1. YIrGe2 (space group Immm), holes: r²SCAN+SOC (remark: The undoped crystal's own electrons and holes change the coefficient by 10 μV/K or more up to 10²¹ per cm³ at 300 K, up to 10²¹ at 600 K and up to 10²¹ at 900 K, and the second set's often at heavier doping and lower temperature too. Those values, of which some even have their sign reversed, hang on the overlap, and on giving electrons and holes the same relaxation time. HSE06 gives these bands no gap) thermoelectric power (TEP) at 600 K with doping of 1e+18 per cubic centimetre -10 μV K⁻¹, thermoelectric power (TEP) at 600 K with doping of 1e+19 per cubic centimetre -10 μV K⁻¹, thermoelectric power (TEP) at 600 K with doping of 1e+20 per cubic centimetre -10 μV K⁻¹, thermoelectric power (TEP) at 600 K with doping of 1e+21 per cubic centimetre -11 μV K⁻¹
2. LuBiO4 (space group C2/c), 600 K: DFT (r2SCAN) size of cubic forces relative to harmonic forces in per cent for classical thermal motion 22, percentage contribution of four-phonon processes to the scattering of heat-carrying phonons 13, percentage contribution of tunneling to thermal conductivity 24